Computed values

DFT (PBEsol) predicts that wurtzite AlN with Mg on 16.7% of the cation sites and V on 8.33% of the cation sites (stress-free, one quasi-random Al36Mg8V4N48 cell) has a longitudinal sound speed along c at open circuit of 9.61 km/s.
r2SCAN+rVV10 predicts that (Mg, Hf)-codoped w-AlN with Mg on 12.5% and Hf on 12.5% of cation sites (stress-free, one quasi-random Al36Mg6Hf6N48 cell) has a longitudinal sound speed along c at open circuit of 8.25 km/s.
DFT (PBEsol) predicts that (Sr, Zr)-codoped w-AlN with Sr on 12.5% and Zr on 12.5% of cation sites (stress-free, one quasi-random Al36Sr6Zr6N48 cell) has a longitudinal sound speed along c at open circuit of 8.12 km/s.
r2SCAN meta-GGA gives wurtzite AlN with Gd on 16.7% of the cation sites ((0001) film at -2% biaxial strain, one quasi-random Al40Gd8N48 cell) (remark: not checked against measurements) a longitudinal sound speed along c at open circuit of 8.70 km/s.
r2SCAN+rVV10 predicts that wurtzite ZnO with titanium substituted on 4.17% of cation sites and a compensating cation-vacancy concentration of 4.17% of cation sites (stress-free, one quasi-random Zn44Ti2O48 cell) (remark: not checked against measurements) has a longitudinal sound speed along c at open circuit of 6.06 km/s.
r2SCAN meta-GGA predicts that (Zn, Nb)-codoped w-GaN with Zn on 4.17% and Nb on 2.08% of cation sites (stress-free, one quasi-random Ga45Zn2NbN48 cell) (remark: not checked against measurements) has a longitudinal sound speed along c at open circuit of 7.96 km/s.
r2SCAN meta-GGA gives wurtzite AlN with La on 33.3% of the cation sites ((0001) film at -1% biaxial strain, one quasi-random Al32La16N48 cell) (remark: not checked against measurements) a longitudinal sound speed along c at open circuit of 7.06 km/s.
DFT (PBEsol) predicts that La-substituted wurtzite AlN (16.7% cation-site substitution) ((0001) film at +3% biaxial strain, one quasi-random Al40La8N48 cell) (remark: not checked against measurements) has a longitudinal sound speed along c at open circuit of 8.10 km/s.
HSE06 hybrid DFT gives (Ca, Hf)-codoped w-AlN with Ca on 12.5% and Hf on 12.5% of cation sites (stress-free, one quasi-random Al36Ca6Hf6N48 cell) a longitudinal sound speed along c at open circuit of 7.94 km/s.
r2SCAN+rVV10 predicts that Sc-substituted wurtzite AlN (41.7% of all cation sites) with neighboring c-plane cation layers filled one by one (stress-free, Al28Sc20N48 cell) has a longitudinal sound speed along c at open circuit of 8.94 km/s.
DFT-LDA gives La-substituted wurtzite Al₀.₇₅Sc₀.₂₅N (2.08% cation-site substitution) (stress-free, one quasi-random Al35Sc12LaN48 cell) a longitudinal sound speed along c at open circuit of 8.93 km/s.
HSE06 hybrid DFT predicts that (Mg, Sn)-codoped w-GaN with Mg on 25% and Sn on 25% of cation sites (stress-free, one quasi-random Ga24Mg12Sn12N48 cell) (remark: not checked against measurements) has a longitudinal sound speed along c at open circuit of 7.33 km/s.